Calculated properties

DFT-r2SCAN predicts that an extra Co atom in amorphous TeO2 (Fermi level at mid-gap) (remark: not checked against measurements; a learned potential made the glass) has a thermodynamically stable charge state of 2 e.

ωB97M-V//ωB97X-D3(BJ) predicts that the gas-phase dissociation S(NMe2)2⁻ (in loosely held pieces) → S(NMe2)⁻ + NMe2 (remark: not checked against measurements; the ion is at best metastable) has a reaction energy for dissociation at 0 K of 0.46 eV.

PBE0-D3(BJ)/SMD//B3LYP-D4 gives the reaction of F⁻ with the GeH(GeH₃)F–H cluster model of Ge that breaks the Ge–H bond in water (1 M etchant, 3 more waters treated explicitly, associative channel) (remark: this method missed its lab check) a Gibbs free energy of the product complex relative to the separated reactants at 25 °C of 12.4 kJ mol⁻¹.

r2SCAN ΔSCF on r2SCAN+rVV10 geometries gives an N atom (bonded to 3 Si, and to Hf of the surface) of intact adsorbed trisilylamine on amorphous HfO₂ with a surface fluorine density of 6.7 nm⁻² (0.84 nm⁻² coverage) (remark: not checked against measurements; one small patch, and a learned potential made the glass; the surface is metastable, as it has a lower form) a N 1s XPS peak shift in binding energy, referenced to N with 3 bonded Si neighbours in SiH₃(NSi₂H₆) vapour of 0.64 eV, an initial-state contribution to the N 1s core-level shift relative to N bonded to 3 Si in gas-phase SiH₃(NSi₂H₆) of 1.94 eV and a core-hole screening part of the N 1s CLS relative to N coordinated to 3 Si in an isolated SiH₃(NSi₂H₆) molecule of -1.30 eV.

G0W0@ωB97X-D3(BJ)//ωB97X-D3(BJ) predicts that gaseous AlF3(OMe2) (name: (dimethyl ether)trifluoroaluminium) has an electron binding energy of occupied level 1, numbered downward from the highest with degenerate levels taken together of 12.9 eV.

HISS gives a N atom occupying an O lattice site in HfZrO₄ in Pc, #7 (O site, 2 Hf + 1 Zr neighbours at a mean 2.11 Å, net moment 1 μB at charge 0 and 0 μB at charge -1, metastable form at charge -1) (remark: one charge is never the lowest (negative U); the host also self-traps holes; such values missed their lab check) an emission bandwidth at 0 K for hole capture by a center of charge -1 of 0.57 eV.

rev-vdW-DF2 predicts that an ordered monolayer of the alcohol C18H38O (R-OH → RO* + ½ H2, R = octadecyl) on clean aluminum (111) surface (grafting density 4.84 molecules/nm², 1 per simulation cell) (remark: this kind of calculation missed its lab check; such tilts were far too large) has a tail tilt angle θ from the surface normal of 35 degrees.

ωB97M-V/SMD//B3LYP-D4 predicts that F⁻ attack on a Zr(OH)₃-OZr(OH)₃ cluster representing ZrO₂ with Zr–O bond rupture in aqueous medium (1 extra explicit water, etchant concentration 1 mol dm⁻³, route on which the metal binds the new group first) (remark: this method missed its lab check; the metal has fewer neighbors than in many solids, so may react far more easily than its film; the metal may hold too few waters; with so few waters the barrier may be far off; ωB97M-V's barriers on metals are below measured ones; forms with a further bridge, which can be much lower, were left out) has a Δ‡G at 25 °C (greatest increase from the reactants or any preceding local minimum) of 61.3 kJ mol⁻¹ and a log10 of the per-bond transition state theory rate in s⁻¹ at 25 °C in 1 M etchant of 2.0.